Ba2ZnSbP [P21/m], at 300 K by r2SCAN+rVV10 → median speed of heat-carrying phonons along the highest-κ direction 1.3 km/s, median relaxation time τ of the heat carriers in the direction of maximum thermal conductivity 9.4 ps
MnO2 [I4/m], at 600 K by r2SCAN+U → median speed of heat-carrying phonons along the highest-κ direction 4.1 km/s, median relaxation time τ of the heat carriers in the direction of maximum thermal conductivity 7.1 ps
MnCr2Se4 [#12], calculated at 300 K by r2SCAN → median speed of heat-carrying phonons along the highest-κ direction 1.7 km/s, median relaxation time τ of the heat carriers in the direction of maximum thermal conductivity 8.1 ps
Y2Te4O11 [#15], calculated at 300 K by r2SCAN → median speed of heat-carrying phonons along the highest-κ direction 2.1 km/s, median relaxation time τ of the heat carriers in the direction of maximum thermal conductivity 10 ps
AgCrTeO6 [Cc], at 300 K by r2SCAN → median speed of the phonons responsible for heat conduction along the hardest heat-flow direction 1.7 km/s, median lifetime of heat-carrying phonons along the direction of lowest thermal conductivity 14 ps
Eu2TiO5 [#62], calculated at 600 K by r2SCAN → median speed of the phonons responsible for heat conduction along the hardest heat-flow direction 2.6 km/s, median lifetime of heat-carrying phonons along the direction of lowest thermal conductivity 11 ps
Gd2SnI2 [P-3m1], at 300 K by r2SCAN+rVV10 → median speed of heat-carrying phonons along the highest-κ direction 1.1 km/s, median relaxation time τ of the heat carriers in the direction of maximum thermal conductivity 23 ps
K2Sc2SnS6 [#12], calculated at 300 K by r2SCAN+rVV10 → median speed of heat-carrying phonons along the highest-κ direction 2.3 km/s, median relaxation time τ of the heat carriers in the direction of maximum thermal conductivity 7.3 ps
BaB2C2 [#140], calculated at 300 K by r2SCAN → median speed of heat-carrying phonons along the highest-κ direction 5.5 km/s, median relaxation time τ of the heat carriers in the direction of maximum thermal conductivity 4.2 ps
LiGaW2O8 [#13], calculated at 300 K by r2SCAN → median speed of the phonons responsible for heat conduction along the hardest heat-flow direction 1.4 km/s, median lifetime of heat-carrying phonons along the direction of lowest thermal conductivity 9.6 ps
CaCuMnTe3 [#11], calculated at 300 K by r2SCAN+rVV10 → median speed of the phonons responsible for heat conduction along the hardest heat-flow direction 1.2 km/s, median lifetime of heat-carrying phonons along the direction of lowest thermal conductivity 9.6 ps
Sc4Te5Se [C2/m], at 600 K by r2SCAN+rVV10 → median speed of the phonons responsible for heat conduction along the hardest heat-flow direction 1.3 km/s, median lifetime of heat-carrying phonons along the direction of lowest thermal conductivity 13 ps
KBe2B3O7 [#15], calculated at 600 K by r2SCAN → median speed of the phonons responsible for heat conduction along the hardest heat-flow direction 2.0 km/s, median lifetime of heat-carrying phonons along the direction of lowest thermal conductivity 3.0 ps
HgZnSe2 [#31], calculated at 300 K by r2SCAN+rVV10 → median speed of heat-carrying phonons along the highest-κ direction 1.4 km/s, median relaxation time τ of the heat carriers in the direction of maximum thermal conductivity 4.4 ps
BiSbTe [#62], calculated at 600 K by r2SCAN+rVV10 → median speed of heat-carrying phonons along the highest-κ direction 0.96 km/s, median relaxation time τ of the heat carriers in the direction of maximum thermal conductivity 4.5 ps
KV(SO4)2 [R-3], at 600 K by r2SCAN+U → median speed of heat-carrying phonons along the highest-κ direction 2.3 km/s, median relaxation time τ of the heat carriers in the direction of maximum thermal conductivity 0.70 ps
Ca2BN2F [#62], calculated at 600 K by r2SCAN → median speed of heat-carrying phonons along the highest-κ direction 2.4 km/s, median relaxation time τ of the heat carriers in the direction of maximum thermal conductivity 1.3 ps
Li2Ba2US5 [#12], calculated at 300 K by r2SCAN → median speed of the phonons responsible for heat conduction along the hardest heat-flow direction 1.2 km/s, median lifetime of heat-carrying phonons along the direction of lowest thermal conductivity 19 ps
GaGeTe [R-3m], at 600 K by r2SCAN+rVV10 → median speed of heat-carrying phonons along the highest-κ direction 1.5 km/s, median relaxation time τ of the heat carriers in the direction of maximum thermal conductivity 24 ps
MgNiSi2O6 [#15], calculated at 300 K by r2SCAN+U → median speed of heat-carrying phonons along the highest-κ direction 3.9 km/s, median relaxation time τ of the heat carriers in the direction of maximum thermal conductivity 9.3 ps
BaTe2O6 [#63], calculated at 300 K by r2SCAN → median speed of the phonons responsible for heat conduction along the hardest heat-flow direction 2.0 km/s, median lifetime of heat-carrying phonons along the direction of lowest thermal conductivity 7.4 ps
Ba2IrO5 [#62], calculated at 300 K by r2SCAN → median speed of heat-carrying phonons along the highest-κ direction 1.7 km/s, median relaxation time τ of the heat carriers in the direction of maximum thermal conductivity 4.6 ps
AgGa3As2Se2 [#115], calculated at 600 K by r2SCAN → median speed of the phonons responsible for heat conduction along the hardest heat-flow direction 1.6 km/s, median lifetime of heat-carrying phonons along the direction of lowest thermal conductivity 17 ps
rhombohedral Bi2Te3 [#166], calculated at 300 K by r2SCAN+rVV10 → median speed of heat-carrying phonons along the highest-κ direction 0.99 km/s, median relaxation time τ of the heat carriers in the direction of maximum thermal conductivity 18 ps